crystal, case, method, remark, result
otherwise H-covered 4H-SiC(000-1) with bilayer steps, "reaction Br* + H* → HBr(g) (recombinative desorption) at an atom of a step's edge and a top atom bonded to it (Si-Br and C-H), 2.62 nm² cell", rev-vdW-DF2//r2SCAN+rVV10, not checked against measurements, "reaction energy to the separated products 3.71 eV; reaction energy to the adsorbed products, before desorption 3.36 eV; desorption energy E_des (gaseous product) 0.35 eV"
m-zirconium dioxide, "defect pair of O-site F and O-site N, ground-state configuration in each charge state", r²SCAN, the pair may not be bound; the supercell may bias an open shell's anisotropy; not checked against measurements, "lowest eigenvalue of the elastic dipole tensor in charge state +3, with the Fermi level at the VBM (positive for lattice expansion) -1.4 eV; intermediate principal value of the force dipole tensor (elastic dipole, positive for dilation of the crystal) in the +3 charge state, E_F at the valence band top 8.3 eV; elastic dipole tensor, max. principal value (q = +3, E_F at VBM, > 0 for expansion) 10.8 eV"
rutile TiO2 supercell (8 formula units) with 1 In and 1 Ta substituting for Ti atoms, "energetically most favorable arrangement found, stress-free (P1), referred to the ideal rutile cell with a ≤ b", r2SCAN+rVV10, "this method missed its lab check; functionals give different space groups; the cell is polar, so this may be a frozen ferroelectric's response; undoped rutile TiO2 comes out much too soft", soft-mode frequency along the a axis 25 cm-1; polar soft-mode frequency ω_SM along b 25 cm-1; wavenumber of the soft transverse optical phonon polarised along c 90 cm-1; a-axis soft-mode contribution normalized to the a-axis ionic dielectric constant 0.73; soft-mode share of the b-axis lattice permittivity 0.73; soft-mode fraction of the ionic dielectric constant along c 0.40
N on C's site with added H near the interface of SiO2 on 4H-SiC(11-20), "2.4 Å from interface 1, 4H-SiC side", HSE06, one site in one model; the passivant doesn't stay bonded at the defect; its depth differs with its charge; this method missed its lab check, position of the +2/0 charge transition level relative to the valence-band maximum of 4H-SiC 0.43 eV
"amorphous Si40C44H60 (SiC:H, [H] = 42 at.%)", "reaction Si-H + HCl → Si-Cl + H2 of one molecule with one Si-H bond, one typical 1.51 Å Si–H bond, bonded neighbours: 1 H and 3 C for the target Si, 1 Si for the outgoing H", r2SCAN+rVV10, the glass is a bond-switching model, "ZPE(pre-reaction complex) − ZPE(free molecule) − ZPE(empty glass) 0.04 eV; ΔZPE‡ relative to the separated gas molecule and glass host 0.04 eV; zero-point vibrational energy correction to ΔE_rxn (from the separated molecule and glass, by-product taken out to the gas phase) -0.10 eV"
O interstitial impurity inside a free-standing trigonal-prismatic (2H) MoS2 monolayer, -, rev-vdW-DF2, -, ground-state charge for electron chemical potential at midgap 0.00 e
"one Pd atom on free-standing pristine monolayer 1H-WSe2, at 2% biaxial tension", where it lands, r2SCAN+rVV10, this method missed its lab check, distance from the sheet's mid-plane 2.86 angstrom
low-density amorphous InGaZnO4 (5.53 g/cm³) containing one interstitial N2 molecule, "E_F at the CBM, relative to N2 gas", HSE06 (relaxed in HSE06), a learned potential made the glass; not checked against measurements; without dispersion, site-to-site standard deviation of the formation energy E_f in the 0 charge state (sites beside voids) 0.42 eV